Simulation summary

Calculations on aluminum at the hafnium position paired with interstitial hydrogen in monoclinic HfO2 (P21/c, no. 14) (overall spin moment 1 μB when the defect charge is -1, 0 μB when it is -2, metastable arrangement when it is -1) with r2SCAN (remark: one charge is never the lowest (negative U); it has rearranged away from the named sites; the host also self-traps holes; such energies were too low in their lab check) yield an E_em^vert (h⁺ capture, initial q = -2) of 0.58 eV and a vertical optical ionization energy, hole to the valence band, initial charge state -1 of 3.91 eV.
With DD-r2SCAN, we obtain for interstitial iron in 4H-SiC (P63mc, no. 186) (net magnetization 2 μB (q = 0), 1 μB (q = -1)) (remark: such values missed their lab check) an E_em^vert (e⁻ capture, initial q = 0) of 0.27 eV, a vertical photoionization energy for electron emission from charge state -1 of 1.13 eV, an E_em^vert (h⁺ capture, initial q = -1) of 2.37 eV and a vertical optical ionization energy, hole to the valence band, initial charge state 0 of 3.23 eV.
Calculations on Ge on N's site in beta-Si3N4 (P63/m) (on the N site with 3 Si neighbours at a mean 1.73 Å, net spin 1 μB at charge +2 and 0 μB at charge +1) with DD-r2SCAN (remark: one charge is never the lowest (negative U); such values missed their lab check) yield an E_em^vert (e⁻ capture, initial q = +2) of 5.21 eV and a vertical optical ionization energy, hole to the valence band, initial charge state +2 of 1.74 eV.
With HSE06, we obtain for substitutional manganese in Si (net magnetization 3 μB (q = 0), 4 μB (q = -1)) (remark: may be a broken-symmetry spin state; such energies were too low in their lab check) an E_em^vert (e⁻ capture, initial q = 0) of 0.42 eV, a vertical photoionization energy for electron emission from charge state -1 of 0.63 eV, an E_em^vert (h⁺ capture, initial q = -1) of 0.52 eV and a vertical optical ionization energy, hole to the valence band, initial charge state 0 of 0.72 eV.